Simulation summary

With r²SCAN+D3(BJ), we obtain for a sheet of α-PtO2 (P-3m1) (2 layers) an electron affinity of 5.46 eV.
Calculations on the (10-11) surface of GeBi2S2Te2 (R-3m) (3.5 Å film) with DFT (LDA) yield a surface energy of 0.47 J/m².